Computed values

Ga-1212 (Sr₂YCu₂GaO₇); DFT-r2SCAN; effective mass of holes in the b direction: 0.32 mₑ; hole effective mass along c: 0.49 mₑ